Computed values

According to LDA, a Sb substitutional on S (Sb_S) (site 1 of 4) in NbMo3S8 [Pmm2] (1 out of 16) (remark: doubtful: it includes the strain energy of another functional's geometry) has a substitution energy E_sub of 2.5 eV.

At the PBEsol level, a Sb substitutional on P (Sb_P) in filled skutterudite LaOs4P12 (1 out of 24) shows a substitution energy E_sub of 1.5 eV.

According to PBE, a Ta substitutional on Mo (Ta_Mo) (site 4 of 4) in Mo4S5Te3 [P3m1] (1 out of 16) (remark: doubtful: it includes the strain energy of another functional's geometry) has a substitution energy E_sub of 0.0 eV.

At the SCAN level, a Pb substitutional on Ba (Pb_Ba) in Ba2ZrTiO6 [Fm-3m] (1 out of 8) (remark: doubtful: it includes the strain energy of another functional's geometry) shows a substitution energy E_sub of 4.7 eV.

According to r2SCAN, F substituting for O in ilmenite-type LiAsO3 [R-3] (1 in 24) (remark: doubtful: it includes the strain energy of another functional's geometry) has a substitution energy E_sub of 0.7 eV.

At the SevenNet-l3i5+D3(BJ) (machine-learned potential) level, Si substituting for As (next to 3 Ga and 1 In) in In3Ga4P5As2 [Cm] (1 in 4) shows a substitution energy E_sub of 1.1 eV.

According to PBE+D3(BJ), an As substitutional on S (As_S) (site 2 of 3) in TaPtS3Se [P3m1] (1 out of 12) has a substitution energy E_sub of 0.9 eV.

At the MACE-MPA-0 (machine-learned potential) level, a Br substitutional on Se (Br_Se) in PtSeTe [P3m1] (1 out of 9) shows a substitution energy E_sub of 0.2 eV.